At the ωB97X-D3(BJ) level, the abstraction reaction RhH(CO)4 + H → Rh(CO)4 + H2 in the gas phase shows a Rh-H distance (reacting bond in the first reactant) of 1.58 Å, a Rh-H Mayer bond order (reacting bond in the first reactant) of 0.78 and a Hirshfeld charge on the Rh in the first reactant of 0.16 e.

At the ωB97X-D3(BJ) level, gaseous RhH2Cl (name: chlorodihydridorhodium) (remark: a species has a lower, rearranged form) shows a Rh-H distance (center to ligand) of 1.498 Å, a Rh-Cl distance of 2.177 Å, a Cl-Rh-H angle of 94 degrees and a H-Rh-H angle of 82 degrees.